monoclinic NiPtGe₂ in P2₁/m | r2SCAN meta-GGA | formation energy per atom: -0.38 eV/atom